DFT results

According to HSE06, a (100) slab of In2GaTe2Se (I4mm, no. 107) (t_film = 4.2 Å) (remark: doubtful: it includes the strain energy of another functional's geometry) has a surface energy of 0.1 J/m2.
At the HSE12s level, a (111) slab of vacancy-ordered double perovskite cesium hafnium bromide (Fm-3m, no. 225) (t_film = 18.7 Å) (remark: doubtful: it includes the strain energy of another functional's geometry) shows a surface energy of 0.1 J/m2.